Calculated properties

We ran r²SCAN+rVV10 on the reaction In* + 3 F* + 2 NH3(g) → In vacancy + InF3(NH3)2(g) at a top In atom (originally bonded to 3 O and 3 F) on fluorinated (111)-oriented slab of bixbyite In₂O₃ with 3.4 × 10¹⁴ fluorine atoms per cm² (surface unit cell of 1.78 nm²) (remark: not checked against measurements) and found that its energy of the overall reaction per atom removed is 3.89 eV. We ran HSE06 (partly with r²SCAN force constants) + T-matrix and Boltzmann transport on a Be substitutional on Al in zinc-blende AlAs [F4̄3m] (q = -1, defect density 1×10²⁰ cm⁻³, RTA at 300 K, without phonon-carrier scattering) (remark: the same calculation in r2SCAN missed its lab check on dopants that give free carriers; the defect's scattering is probably a little low) and found that its phonon frequency at 50% cumulative lattice thermal conductivity is 2.2 THz and its mean free path below which phonons carry 50% of the heat is 350 nm. We ran DFT-r2SCAN on a Zn atom (bonded to 5 O at 1.92 to 2.41 Å) in amorphous InGaZnO4 of low density (5.53 g/cm³) (defect-free, quenched sample 2) (remark: such values missed their lab check; a learned potential made the glass) and found that its ⁶⁷Zn quadrupolar coupling constant C_Q is -17.8 MHz and its EFG tensor asymmetry is 0.65. When cyclic CH(Si)CHCHCHCH adsorbed on Si-terminated NiSi₂(111) is calculated with optB88-vdW//rev-vdW-DF2 (remark: the same calculation in rev-vdW-DF2 missed its lab check), the formation energy taking SiH₄(g), CH₄(g) and H₂(g) as reference states is 5.25 eV.